Simulation summary

According to r²SCAN, a B atom occupying a Mg lattice site adjacent to a F atom occupying an O lattice site in periclase (MgO) (charge -1, C1 but nearly Cs symmetry, local vibrational mode: the only one, mainly a stretch of O-B) (remark: its lab check passed, but had no case like this) has a harmonic wavenumber of 1022 cm-1, a harmonic wavenumber (¹⁰B in place of ¹¹B at the defect's B) of 1048 cm-1 and a harmonic wavenumber (¹⁸O in place of ¹⁶O at an O 1.42 Å from the defect's B) of 996 cm-1.